First-principles data

Q: What does PET-OMat-S (machine-learned potential) give for the (1 0 0) K2SnBr4 surface in C2/m (12.4 Å thick film)?
A: The surface energy is 0.07 J/m2.

Task: estimate the r2SCAN result for the (1 0 0) MgZn3O4 surface in Cmcm (7.8 Å thick film).
Answer: surface energy 3.05 J/m2

Task: estimate the rev-vdW-DF2 result for the (1 1 0) MoMnFeAl surface in F-43m (6.1 Å thick film) (remark: doubtful: it includes the strain energy of another functional's geometry).
Answer: surface energy 2.85 J/m2

Task: estimate the r2SCAN+rVV10 result for the (1 1 0) CoCu2Al2 surface in I4mm (8.4 Å thick film) (remark: doubtful: it includes the strain energy of another functional's geometry).
Answer: surface energy 1.65 J/m2

Q: What does r2SCAN+D3(BJ) give for the (10-10) Sc2BiSe surface in R-3m (4.6 Å thick film) (remark: doubtful: it includes the strain energy of another functional's geometry)?
A: The surface energy is 0.91 J/m2.

Task: estimate the PET-OMat-S (machine-learned potential) result for the (11-20) Pb2SnSTe2 surface in P3m1 (6.6 Å thick film).
Answer: surface energy 0.34 J/m2

Task: estimate the r2SCAN+rVV10 result for the (1 1 1) Ni6Zn2N surface in Fm-3m (4.2 Å thick film) (remark: doubtful: it includes the strain energy of another functional's geometry).
Answer: surface energy 2.29 J/m2

Task: estimate the PET-MAD-S 1.6 (machine-learned potential) result for the (1 0 0) Fr2SnI4 surface in I4/mmm (12.3 Å thick film).
Answer: surface energy 0.13 J/m2

Task: estimate the HSE06 result for the (1 0 0) La2Pt2In surface in P4/mbm (3.9 Å thick film) (remark: doubtful: it includes the strain energy of another functional's geometry).
Answer: surface energy 1.08 J/m2

Task: estimate the r2SCAN+D3(BJ)+SOC result for the (0 0 1) Mg5Pt2 surface in C2/c (7.5 Å thick film) (remark: doubtful: it includes the strain energy of another functional's geometry).
Answer: surface energy 1.53 J/m2

Q: What does PET-OMat-S (machine-learned potential) give for the (11-20) V4InGaC2 surface in P-6m2 (4.4 Å thick film)?
A: The surface energy is 2.29 J/m2.

Q: What does vdW-DF-C09 give for the (110) surface of HfZn8 in I4/mmm (11.7 Å film)?
A: The surface energy is 1.68 J/m2.

Task: estimate the HSEsol result for the (1 0 0) BaMn2Ge2 surface in I4/mmm (6.0 Å thick film) (remark: doubtful: it includes the strain energy of another functional's geometry).
Answer: surface energy 1.32 J/m2

Task: estimate the r2SCAN+rVV10 result for the (0 0 1) Na5InO4 surface in Pmmn (10.9 Å thick film) (remark: doubtful: it includes the strain energy of another functional's geometry).
Answer: surface energy 0.89 J/m2

Task: estimate the rMS-RPBEl result for the (10-10) Li2BaMg2Si2 surface in R-3m (5.2 Å thick film) (remark: doubtful: it includes the strain energy of another functional's geometry).
Answer: surface energy 0.87 J/m2

Task: estimate the r2SCAN+SOC result for the (1 0 0) Cs2GeCl5Br surface in I4mm (14.7 Å thick film) (remark: doubtful: it includes the strain energy of another functional's geometry).
Answer: surface energy 0.12 J/m2

Q: What does LDA give for the (001) surface of MgIrO4 in P21/c (7.5 Å film) (remark: doubtful: it includes the strain energy of another functional's geometry)?
A: The surface energy is 1.78 J/m2.

Q: What does PBEsol give for the (11-20) Ga5NP3As surface in R3m (5.6 Å thick film)?
A: The surface energy is 0.74 J/m2.

Q: What does HSE06 give for the (1 0 0) BaAuAgGe2 surface in I-4m2 (6.9 Å thick film) (remark: doubtful: it includes the strain energy of another functional's geometry)?
A: The surface energy is 0.77 J/m2.

Task: estimate the AM05 result for the (0 1 0) MgHgS2 surface in Pna2_1 (8.1 Å thick film) (remark: doubtful: it includes the strain energy of another functional's geometry).
Answer: surface energy 0.37 J/m2

Task: estimate the PBEsol result for the (1 0 0) Mn2FeCo surface in I-4m2 (6.9 Å thick film) (remark: doubtful).
Answer: surface energy 3.63 J/m2

Q: What does EAM (force field) give for the (1 1 0) Fe7Co surface in Fmmm (5.9 Å thick film)?
A: The surface energy is 1.36 J/m2.

Task: estimate the r2SCAN result for the (1 0 0) InAl4As3Sb2 surface in C2 (9.4 Å thick film).
Answer: surface energy 1.20 J/m2

Q: What does r2SCAN give for the (0 0 1) Ru4Ir4Ni surface in I4/mmm (5.6 Å thick film)?
A: The surface energy is 3.17 J/m2.

Task: estimate the LDA result for the (10-10) Y3PdZn3Si2 surface in P-62m (5.9 Å thick film) (remark: doubtful: it includes the strain energy of another functional's geometry).
Answer: surface energy 1.68 J/m2

Task: estimate the PET-OMat-S (machine-learned potential) result for the (0 0 1) YbNi4As2 surface in P4_2/mnm (3.7 Å thick film).
Answer: surface energy 1.36 J/m2

Q: What does r2SCAN give for the (11-20) InSnSb surface in P3m1 (6.4 Å thick film)?
A: The surface energy is 0.36 J/m2.

Q: What does HSE06 give for the (0 1 0) LiAg3Ru2O6 surface in C2/m (4.4 Å thick film) (remark: doubtful: it includes the strain energy of another functional's geometry)?
A: The surface energy is 1.30 J/m2.

Q: What does r2SCAN give for the (1 0 0) Pd5Au4Ag2 surface in P-1 (14.3 Å thick film)?
A: The surface energy is 1.57 J/m2.

Task: estimate the PBEsol result for the (10-10) surface of Sc3ZnAl3Si2 in P-62m (5.8 Å film).
Answer: surface energy 1.48 J/m2

Task: estimate the PBEsol result for the (11-20) BeZnTe2 surface in P3m1 (6.2 Å thick film).
Answer: surface energy 0.35 J/m2

Task: estimate the HSE03+SOC result for the (10-10) surface of TiIrPt in P63/mmc (11.3 Å film) (remark: doubtful: it includes the strain energy of another functional's geometry).
Answer: surface energy 2.15 J/m2